Crystal, Symmetry, Method, Result, measured
Nb2Sr3O8, R-3m, PBEsol, volumetric mass density 4.781 g cm⁻³; mean nearest-neighbor separation 1.980 Å; a-axis length 5.896 Å; c lattice constant 19.96 Å; average distance from the Nb site to its 4 nearest neighbors 1.844 Å, -
B2 AlCo, Pm-3m, EAM (force field), VRH shear modulus G 106.6 GPa; E_Hill 260.8 GPa; elastic stiffness constant C11 261.7 GPa; elastic stiffness constant C12 104.6 GPa; elastic stiffness constant C44 130.8 GPa; Poisson's ratio (Hill) 0.223, Young's modulus 294 GPa (B2)